compound & symmetry & method & remark & LO(Γ) frequency [cm⁻¹] & experiment \\
\hline
inverse spinel NiFe$_{2}$O$_{4}$ & Imma & HSE06 & the highest of several in any direction & 712 & - \\
rock-salt EuTe & Fm-3m & revPBE & the same as its TO mode, since it is a metal in this method & 101 & EuTe (phase not stated): zone-centre LO phonon = 145 cm⁻¹ (1.8 K, resonant Raman scattering) \\
rhombohedral Sb2Te3 & R-3m & RPBE & it relaxed far from the starting structure; the highest of several in any direction & 156 & - \\
kyawthuite (BiSbO$_{4}$) & - & PBEsol & the highest of several in any direction & 716 & - \\
LiV3O8 & P21/m & PBEsol & the highest of several in any direction & 1042 & - \\
chalcopyrite ZnGeP$_{2}$ & - & PBE & the highest of several in any direction & 380 & - \\
xenotime YPO$_{4}$ & I4$_{1}$/amd & BLYP & the highest of several in any direction & 1114 & - \\
rhombohedral Bi$_{2}$Te$_{3}$ & - & HSE06+D3 & the highest of several in any direction & 154 & - \\
zincochromite (ZnCr$_{2}$O$_{4}$) & - & HSE06+D3 & the highest of several & 737 & - \\
3R-CuCrO$_{2}$ & - & revPBE & the highest of several in any direction & 678 & - \\
zircon-type YVO$_{4}$ & - & LDA & the highest of several in any direction & 974 & - \\
perovskite YFeO$_{3}$ & - & PBE0 & the highest of several in any direction & 670 & - \\
1T-PtS$_{2}$ & P$\bar{3}$m1 & HSE06 & it relaxed far from the starting structure; the highest of several in any direction & 350 & - \\
CoTiO3 & R-3 & HSEsol & the highest of several in any direction & 784 & - \\
wurtzite BeO & - & revPBE+D3 & the highest of several in any direction & 1100 & zone-centre LO phonon = 1095 cm⁻¹ (wurtzite, single crystal, E1) \\
rutile-type MnF$_{2}$ & - & RPBE & the highest of several in any direction & 428 & - \\